| compound | case | method | remark | result |
|---|---|---|---|---|
| O in place of one Ru atom in the top plane of the Al/Ru-terminated RuAl(110) surface | O relaxes off the site | rev-vdW-DF2 | this method missed its lab check on pure metals; metastable, as the impurity lies lower away from the site | substitution energy (O taken from gaseous H2O minus H2, Ru returned to solid Ru) -0.29 eV; segregation energy (from the like site 4.2 Å deep, negative if this site is favored) -2.61 eV |
| substitutional B at a site 2.2 Å below the Ta(110) surface | - | BEEF-vdW on rescaled rev-vdW-DF2 geometries | the same calculation in rev-vdW-DF2 missed its lab check on pure metals; a host atom moved far off its site | substitution energy (B taken from gaseous BH3 minus 3/2 H2, Ta returned to solid Ta) 0.29 eV; segregation energy (from the like site 4.6 Å deep, negative if this site is favored) -0.65 eV |
| Cu in place of one Ni atom 0.7 Å below the Si-terminated NiSi2(111) surface | - | BEEF-vdW on rescaled rev-vdW-DF2 geometries | the same calculation in rev-vdW-DF2 missed its lab check on pure metals | substitution energy (Cu taken from solid Cu, Ni returned to ferromagnetic solid Ni) 1.51 eV; segregation energy (from the like site 3.8 Å deep, negative if this site is favored) -0.36 eV |
| RhAl(110) slab with one W atom substituted at the Al site 2.2 Å below its Al/Rh-terminated surface | - | BEEF-vdW on rescaled rev-vdW-DF2 geometries | the same calculation in rev-vdW-DF2 missed its lab check on pure metals | substitution energy (W taken from solid W, Al returned to solid Al) 2.78 eV; segregation energy (from the like site 4.3 Å deep, negative if this site is favored) -0.61 eV |